Simulation summary

| Formula | System | Method | Remark | Interlayer spacing between layers 1 and 2 from the bottom (nearest atomic planes) [angstrom] | Interlayer spacing between layers 2 and 3 from the bottom (nearest atomic planes) [angstrom] | Interlayer spacing between layers 3 and 4 from the bottom (nearest atomic planes) [angstrom] | Interlayer spacing between layers 4 and 5 from the bottom (nearest atomic planes) [angstrom] |
|---|---|---|---|---|---|---|---|
| a 5-layer stack of BN in Ab Ca Ac Cb Bc stacking | sites lettered from the bottom, anions in capitals | optB86b-vdW | not checked against measurements | 3.255 | 3.259 | 3.248 | 3.275 |